DFT results

With r2SCAN meta-GGA, we obtain for amorphous Si46B31Ti14Al9 oxide (remark: a learned potential made the glass) a static relative permittivity εr of 4.964.

With r2SCAN meta-GGA, we obtain for non-crystalline Hf0.51Y0.23Zr0.15Si0.11O1.466N0.279 (remark: a learned potential made the glass) a static relative permittivity εr of 19.612.

With r2SCAN meta-GGA, we obtain for non-crystalline 63ZnO-24.7Al2O3-12.3In2O3 (mol%) (remark: a learned potential made the glass) a static relative permittivity εr of 12.236.

Calculations on amorphous Si63Ti19Ba18 oxide with r2SCAN meta-GGA (remark: a learned potential made the glass) yield a static relative permittivity εr of 7.983.

Calculations on non-crystalline Ge35Sb8Se57 with r2SCAN meta-GGA (remark: a learned potential made the glass) yield a static relative permittivity εr of 15.806.

Calculations on non-crystalline 81.7SiO2-18.3Al2O3 (mol%) with r2SCAN meta-GGA (remark: a learned potential made the glass) yield a static relative permittivity εr of 4.608.

Calculations on non-crystalline Si0.83Sr0.17O0.318N1.008 with r2SCAN meta-GGA (remark: a learned potential made the glass) yield a static relative permittivity εr of 9.582.

Calculations on non-crystalline Si27Se73 with r2SCAN meta-GGA (remark: a learned potential made the glass) yield a static relative permittivity εr of 6.041.

With r2SCAN meta-GGA, we obtain for non-crystalline Si41N30H29 (ρ = 2.366 g/cm³) (remark: a learned potential made the glass) a static relative permittivity εr of 8.358.

Calculations on non-crystalline 73.4ZrO2-26.6La2O3 (mol%) with r2SCAN meta-GGA (remark: a learned potential made the glass) yield a static relative permittivity εr of 24.404.

With r2SCAN meta-GGA, we obtain for non-crystalline Al0.55B0.45O1.072N0.285 (remark: a learned potential made the glass) a static relative permittivity εr of 6.990.

Calculations on non-crystalline 37B2O3-46.6MgO-16.4SiO2 (mol%) with r2SCAN meta-GGA (remark: a learned potential made the glass) yield a static relative permittivity εr of 5.522.

Calculations on non-crystalline 68HfO2-17TiO2-15SiO2 (mol%) with r2SCAN meta-GGA (remark: a learned potential made the glass) yield a static relative permittivity εr of 18.011.

Calculations on non-crystalline Si44Se56 with r2SCAN meta-GGA (remark: a learned potential made the glass) yield a static relative permittivity εr of 6.974.

Calculations on non-crystalline 69.5ZnO-23.5SnO2-7Al2O3 (mol%) with r2SCAN meta-GGA (remark: a learned potential made the glass) yield a static relative permittivity εr of 13.487.

With r2SCAN meta-GGA, we obtain for non-crystalline 49.4SiO2-23.5Al2O3-27.2HfO2 (mol%) (remark: a learned potential made the glass) a static relative permittivity εr of 8.260.